Calculated properties

compound  symmetry  case  functional  remark  result
Rb2InGaAs2O  P1  -  DFT (PBEsol)  -  volume 25.6 Å³ per atom
RbScO2  #122  -  vdW-DF  doubtful: it includes the strain energy of another functional's geometry  energy of formation -2.99 eV per atom
CrCo3  #194  neutral Co-on-Cr antisite defect, calculated in a cell of 24 atoms  DFT (r2SCAN)  doubtful  density of states within about 0.4 eV of the Fermi level 0.781 states/eV per atom; spin polarisation near the Fermi level -60.23 %; net spin moment of the cell 13.13 μB; largest spin moment on one atom 3.015 μB
ScHfRuCo  #99  Nb at the Hf position, substituted fraction x = 1/8  DFT (PBEsol)  -  density of states within about 0.4 eV of the Fermi level 0.495 states/eV per atom; net spin moment of the cell 0.000 μB; largest spin moment on one atom 0.000 μB
Hg6Zn3TeS5Se3  #8  widely separated impurity pair  MACE-MPA-0 (machine-learned potential)  -  interaction energy of the pair (negative for attraction) -0.183 eV
Pd3Cu2In  C2/m  -  DFT (r2SCAN)  -  density of states within about 0.4 eV of the Fermi level 0.280 states/eV per atom
TiRuFeAl(110) surface  #216  slab thickness = 6.3 Å  PBEsol+DMFT  -  largest lasting moment of a d shell in the paramagnet 1.212 μB; largest instantaneous moment of a d shell 2.076 μB; mass enhancement of the quasiparticles 1.986
TaCoAl5  #123  Cu at the Co position, substituted fraction x = 1/4  DFT (PBEsol)  -  density of states within about 0.4 eV of the Fermi level 0.486 states/eV per atom